Simulation summary

With HSE06, we obtain for a substitutional vanadium impurity at the silicon site in hexagonal pentatitanium trisilicide (sublattice concentration 1/12) a density of states within about 0.4 eV of the Fermi level of 0.466 states/eV per atom.
With AM05, we obtain for CoNi4 (I4/m) a density of states within about 0.4 eV of the Fermi level of 1.365 states/eV per atom, a spin polarisation near the Fermi level of -66.71 % and a largest spin moment on one atom of 1.724 μB.
With PBEsol, we obtain for a substitutional selenium impurity at the sulfur site (next to 2 Nb and 1 Ta) in a sheet of HfTaNb2S8 (sublattice concentration 1/24) a density of states within about 0.4 eV of the Fermi level of 0.363 states/eV per atom.
Calculations on scandium monosulphide (P6_3/mmc, hexagonal) with LDA yield a density of states within about 0.4 eV of the Fermi level of 0.426 states/eV per atom.
Calculations on a neutral La-on-Zn antisite (8-fold site) in La2Au3Zn6 (P31m) (33-atom cell) with HISS yield a density of states within about 0.4 eV of the Fermi level of 0.436 states/eV per atom.
With r²SCAN, we obtain for ordered CaIn0.5Ga0.5N (P4mm, tetragonal) a density of states within about 0.4 eV of the Fermi level of 0.097 states/eV per atom.
Calculations on a substitutional iridium impurity at the platinum site in Ra2ScPtO6 (Fm-3m, cubic) (sublattice concentration 1/4) with LDA (remark: doubtful: the cells may be in different spin or electronic states, so their differences needn't come from the stated change) yield a density of states within about 0.4 eV of the Fermi level of 0.481 states/eV per atom.
With optPBE-vdW, we obtain for Sr substituting for Y in cubic Laves phase YCo2 (Fd-3m) (12.5% Sr) a density of states within about 0.4 eV of the Fermi level of 1.262 states/eV per atom, a spin polarisation near the Fermi level of -41.91 %, a net spin moment of the cell of 11.8 μB and a largest spin moment on one atom of 0.905 μB.
Calculations on a substitutional gold impurity at the rhodium site in Mg4RhCu3 (P4/mmm, tetragonal) (sublattice concentration 1/4) with r²SCAN yield a density of states within about 0.4 eV of the Fermi level of 0.344 states/eV per atom.
Calculations on Sr4YSe5 (I4/m) with LDA yield a density of states within about 0.4 eV of the Fermi level of 0.272 states/eV per atom.
Calculations on Sn3Sb4 (C2/m, monoclinic) with r²SCAN-L yield a density of states within about 0.4 eV of the Fermi level of 0.402 states/eV per atom.
Calculations on Ti3Ni4 (R-3, rhombohedral) with TM yield a density of states within about 0.4 eV of the Fermi level of 0.861 states/eV per atom.